compound, space group, theory, result
Fr₂LiAl₃F₁₂, R-3m, r²SCAN, EFG Vzz (Fr) 2.39 ×10²¹ V/m²; EFG asymmetry parameter η at the Fr site 0.00; EFG Vzz (Li) -0.033 ×10²¹ V/m²; EFG asymmetry parameter η at the Li site 0.00; magnitude of the Li quadrupole coupling constant 0.032 MHz; max. NQR freq. (Li) 0.016 MHz
Sr₂FeGeN, P2₁/m, r²SCAN, EFG Vzz (Fe) 0.61 ×10²¹ V/m²; EFG asymmetry parameter η at the Fe site 0.24; EFG Vzz (Ge) 5.99 ×10²¹ V/m²; EFG asymmetry parameter η at the Ge site 0.35; magnitude of the Ge quadrupole coupling constant 28.4 MHz; max. NQR freq. (Ge) 4.69 MHz
Co₂NiPtAl₄, R-3m, r²SCAN, EFG Vzz (Co) 0.00 ×10²¹ V/m²; EFG Vzz (Ni) -0.43 ×10²¹ V/m²; EFG asymmetry parameter η at the Ni site 0.00; magnitude of the Ni quadrupole coupling constant 1.68 MHz; max. NQR freq. (Ni) 0.838 MHz
MnNi₆Pt₁₂, R-3, r²SCAN, EFG Vzz (Mn) -0.40 ×10²¹ V/m²; EFG asymmetry parameter η at the Mn site 0.00; magnitude of the Mn quadrupole coupling constant 3.20 MHz; max. NQR freq. (Mn) 0.959 MHz; EFG Vzz (Ni) 2.66 ×10²¹ V/m²; EFG asymmetry parameter η at the Ni site 0.49
Sr₄Ag₂Ga, R-3m, r²SCAN, EFG Vzz (Ag) 0.04 ×10²¹ V/m²; EFG Vzz (Ga) 2.43 ×10²¹ V/m²; EFG asymmetry parameter η at the Ga site 0.00; magnitude of the Ga quadrupole coupling constant 10.1 MHz; max. NQR freq. (Ga) 5.03 MHz
Ag₂Mn₂TaS₆, C2/m, r²SCAN, EFG Vzz (Ta) -9.60 ×10²¹ V/m²; EFG asymmetry parameter η at the Ta site 0.01; magnitude of the Ta quadrupole coupling constant 736 MHz; max. NQR freq. (Ta) 158 MHz
Sr₂ScRh₄As₃, P-4m2, r²SCAN, EFG Vzz (Sr) 2.51 ×10²¹ V/m²; EFG asymmetry parameter η at the Sr site 0.25; magnitude of the Sr quadrupole coupling constant 18.5 MHz; max. NQR freq. (Sr) 3.07 MHz; EFG Vzz (Sc) 2.18 ×10²¹ V/m²; EFG asymmetry parameter η at the Sc site 0.00
La₅ZnSe₄, I4/mmm, r2SCAN+rVV10, EFG Vzz (Zn) -5.73 ×10²¹ V/m²; EFG asymmetry parameter η at the Zn site 0.00; magnitude of the Zn quadrupole coupling constant 16.9 MHz; max. NQR freq. (Zn) 5.07 MHz
Tb₂Ni₂Al, Immm, r²SCAN, EFG Vzz (Ni) 5.13 ×10²¹ V/m²; EFG asymmetry parameter η at the Ni site 0.10; magnitude of the Ni quadrupole coupling constant 20.1 MHz; max. NQR freq. (Ni) 10.1 MHz; EFG Vzz (Al) 1.88 ×10²¹ V/m²; EFG asymmetry parameter η at the Al site 0.62
Ca₃Cu₂Ga₄, C2/m, r²SCAN, EFG Vzz (Cu) 6.88 ×10²¹ V/m²; EFG asymmetry parameter η at the Cu site 0.07; magnitude of the Cu quadrupole coupling constant 36.6 MHz; max. NQR freq. (Cu) 18.3 MHz
La₆RuBr₁₀, P-1, r2SCAN+rVV10, EFG Vzz (Ru) 33.9 ×10²¹ V/m²; EFG asymmetry parameter η at the Ru site 0.07; magnitude of the Ru quadrupole coupling constant 377 MHz; max. NQR freq. (Ru) 113 MHz
YbRu₄B₄, I4₁/acd, r²SCAN, EFG Vzz (Ru) -6.39 ×10²¹ V/m²; EFG asymmetry parameter η at the Ru site 0.50; magnitude of the Ru quadrupole coupling constant 71.1 MHz; max. NQR freq. (Ru) 20.4 MHz; EFG Vzz (B) 0.43 ×10²¹ V/m²; EFG asymmetry parameter η at the B site 0.83
Y3ZnAl3Ge2, P-62m, r²SCAN, EFG Vzz (Y) 2.93 ×10²¹ V/m²; EFG asymmetry parameter η at the Y site 0.12; EFG Vzz (Zn) -1.91 ×10²¹ V/m²; EFG asymmetry parameter η at the Zn site 0.00; magnitude of the Zn quadrupole coupling constant 5.64 MHz; max. NQR freq. (Zn) 1.69 MHz
La2NiPtC, P4/mmm, r²SCAN, EFG Vzz (La) -28.0 ×10²¹ V/m²; EFG asymmetry parameter η at the La site 0.29; magnitude of the La quadrupole coupling constant 139 MHz; max. NQR freq. (La) 29.6 MHz; EFG Vzz (Ni) -6.25 ×10²¹ V/m²; EFG asymmetry parameter η at the Ni site 0.00
ScRh₄Si₂, Pnma, r²SCAN, EFG Vzz (Sc) 1.98 ×10²¹ V/m²; EFG asymmetry parameter η at the Sc site 0.58; magnitude of the Sc quadrupole coupling constant 10.5 MHz; max. NQR freq. (Sc) 2.17 MHz
Sr2ScNbO6, C2/m, r²SCAN, EFG Vzz (Sr) -3.59 ×10²¹ V/m²; EFG asymmetry parameter η at the Sr site 0.48; magnitude of the Sr quadrupole coupling constant 26.5 MHz; max. NQR freq. (Sr) 4.34 MHz; EFG Vzz (Sc) -0.55 ×10²¹ V/m²; EFG asymmetry parameter η at the Sc site 0.67